compound & space group & theory & result \\
\hline
Li2Se2Zn & Pmm2 & the study of doping limits (r2SCAN+rVV10, against HSE06's band edges) & lowest Fermi level attainable by p-type doping, referenced to the VBM 0.87 eV; E_CBM − E_pin for n-type doping 0.97 eV; min(n-type doping limit below CBM, p-type doping limit above VBM) 0.87 eV \\
MgNi4As2 & P42/mnm & DFT (r2SCAN) & density 7.30 g cm⁻³; energy relative to the most stable decomposition products 11 meV per atom; energy of cohesion 4.05 eV/atom; DOS at the Fermi level 0.50 per eV per atom \\
FeHf26 & I23 & DFT (r2SCAN) & density 13.22 g cm⁻³; energy relative to the most stable decomposition products 85 meV per atom; DOS at the Fermi level 0.74 per eV per atom \\
CrMo2NbO10 & P4/n & r2SCAN+U & calculated Eg 1.73 eV \\